At the DFT-LDA level, MoAs2 (space group No. 12) (remark: doubtful: it includes the strain energy of another functional's geometry) shows an E_f of -0.29 eV/atom.